4H-polytype SiC(0001) with a single H on each top Si atom, after it has adsorbed 4.1 HF per nm², removal of one surface atom as SiHF2(g), in-plane supercell area: 0.98 nm2; rev-vdW-DF2//r2SCAN+rVV10 (remark: not checked against measurements; a rebuilt layer, which a real surface needn't reach; an upper bound; on the hexagonally stacked one of this polytype's two terraces); E_removal (easiest site found, any ligands from the surface) 4.07 eV
calcium fluoride (CaF₂) in Fm-3m, Ir_Ca center; DD-RSH-CAM (remark: this charge state isn't settled); nearest-neighbour Ir–F distance, charge state -1 2.03 Å; distance of the Ir atom from the lattice site, charge -1 1.29 Å; nearest-neighbour Ir–F distance, charge state -2 2.05 Å; distance of the Ir atom from the lattice site, charge -2 1.28 Å; nearest-neighbour Ir–F distance, charge state -3 2.05 Å; distance of the Ir atom from the lattice site, charge -3 1.29 Å
theta-aluminum oxide, Hᵢ–Hᵢ, charge -1, spin 1/2, about C1 symmetry, nucleus: O with 4 Al at 1.83 to 2.01 Å, 2.24 Å from the atom with the most spin; r2SCAN on HSE06 geometries (remark: this charge is never the stable one; in a test radical the isotropic part was over 25% off the all-electron value); a_iso(¹⁷O) -27.8 MHz; ¹⁷O anisotropic hfi parameter (A∥ − a)/2 -5.50 MHz
wurtzite aluminum nitride in P6₃mc, Sc_Al–v_N, charge +2, spin 1/2, about Cs symmetry, nucleus: Al with 4 N at 1.88 to 1.93 Å, 5.36 Å from the atom with the most spin, mean of 2 alike; DD-PBE0 on HSE06 geometries (remark: rough, as it's sensitive to the k-mesh; the isotropic part lacks core polarization); a_iso(²⁷Al) 12.3 MHz; ²⁷Al anisotropic hyperfine constant b (A∥ = a + 2b) 0.70 MHz
HfZrO4 in P21, interstitial Co, an ordered alloy; HSE06 (remark: this charge state isn't settled); nearest-neighbour Co–O distance, charge state -2 1.97 Å; nearest-neighbour Co–O distance, charge state -3 1.97 Å
Nb2N in P-31m, Ga on N's site, the lowest of the inequivalent sites; r²SCAN; partial charge on gallium from Bader analysis -1.22 e; local magnetic moment on Ga 0 μ_B; V_rel 16.1 Å3; shortest Ga-Nb interatomic distance 2.42 Å; shortest Ga-N interatomic distance 3.14 Å
gaseous ZnCl2(NMe3), name: dichloro(trimethylamine)zinc; binary-encounter-Bethe (BEB) theory on G0W0 levels//ωB97X-D3(BJ) (remark: not checked against measurements); electron-impact total ionization cross section (TICS) at 12 eV 0.623 Å²; electron-impact total ionization cross section (TICS) at 15 eV 2.73 Å²; electron-impact total ionization cross section (TICS) at 20 eV 6.96 Å²; electron-impact total ionization cross section (TICS) at 30 eV 13.2 Å²; electron-impact total ionization cross section (TICS) at 50 eV 18.6 Å²; electron-impact total ionization cross section (TICS) at 70 eV 19.9 Å²
a 4-atom Sn cluster on W(110), with half a layer of O in threefold hollows (2×1), lowest form found, unreacted with the surface; r2SCAN+rVV10 (remark: this method missed its lab check; a larger cell may hold a lower, longer shape; the flat form isn't level); energy gain per atom on clustering of isolated adatoms (positive if clustering is favorable) -0.07 eV; energy cost of splitting off one atom as an isolated adatom -0.30 eV; cluster binding energy per atom with respect to atoms in vacuum (> 0 if bound) 3.51 eV; dissociation energy into adsorbed 2-atom and 2-atom clusters -0.34 eV
wurtzite CdSe (P63mc) with Ga on 2.78% of the Cd sites (4.9×10²⁰ cm⁻³), periodic array of neutral dopants, at the undoped r2SCAN+rVV10 lattice, no spin-orbit coupling; HSE06 on r2SCAN geometries (remark: not checked against measurements); Fermi level position above the CBM (pristine host, same electron density, compensating jellium) 1.124 eV
polar orthorhombic (Pca21) ZrO2 with Al on 6.25% of the cation sites and Ta on 6.25% of the cation sites, (001) film at -2% biaxial strain, one quasi-random Zr28Al2Ta2O64 cell, uniform polarization reversal with the polar and spacer layers swapping roles; HSE06 on r2SCAN+rVV10 geometries; calculated band gap E_g (at the transition state) 5.28 eV
reaction Cu(dmap)2* → Cu(dmap)* + dmap* on Al-terminated θ-CuAl2(001) precovered with 10.9 O per nm², 1.83 nm² cell, dmap: 1-dimethylamino-2-propoxide; optB88-vdW//rev-vdW-DF2 (remark: the same calculation in rev-vdW-DF2 missed its lab check on clean surfaces' barriers; the layer has a lower arrangement that the search missed; the surface itself rearranges; the layer rearranges into a higher form than its reference, and a lower one may exist); apparent activation barrier, referenced to the gas-phase reactant -4.05 eV
wurtzite zinc(II) oxide, Ag_Zn–Al_Zn, lowest-energy configuration for each charge state; DD-r2SCAN (remark: not checked against measurements); lowest principal elastic dipole moment at charge 0 (positive sign: defect expands the lattice) 3.2 eV; second-largest principal component of the elastic dipole tensor for charge state 0 (positive if the defect expands the lattice) 3.4 eV; elastic dipole tensor, max. principal value (q = 0, > 0 for expansion) 4.8 eV
Ge_2O≡Ge dangling bond near the Ge(001)/HfO₂ interface, 0.4 Å into the Ge from interface 2, the lower (001) face of Ge against HfO2, total charge 0, reaction: Ge-H + H′2 → Ge-H′ + HH′; r2SCAN+rVV10 (remark: one path at one site in one model; an end point may not be fully relaxed; the path dips below its start; not checked against measurements); reaction energy, ΔE 0.00 eV
second transition state in the aqueous cleavage of the Si-N bond of Si(CH3)2(NH2)-NHSiH3 (a cluster model of SiCN) by HO2⁻ (keeping its O-O bond), 3 further explicit waters, etchant at 1 mol/L, associative path; at this point: Si-N breaks and H transfer; B3LYP-D4/C-PCM; Si–N distance to the leaving group 2.034 Å; magnitude of the imaginary frequency ν‡ 958 cm^-1
zincblende gallium(III) arsenide in F-43m, B_Ga–v_As, total spin moment of 1 μB in the 0 charge state and 0 μB in the -1 charge state, with a metastable structure in the 0 charge state; DD-r2SCAN (remark: the same atoms are lower as another defect; the pair isn't bound at some charges); E(0/-) - E_VBM 0.93 eV; E_CBM - E(0/-) 0.42 eV
Mn-substituted wurtzite ZnO (25% cation-site substitution), cell and ions relaxed to zero stress, single Zn₃₆Mn₁₂O₄₈ SQS cell; r2SCAN+rVV10 (remark: an electronic state is unsure); crystal volume per cation-sublattice site 24.12 Å3; c/a 1.607; average internal cell parameter u, in units of c 0.3803; N↑ − N↓ spin moment per cell, starting from parallel spins 60 μ_B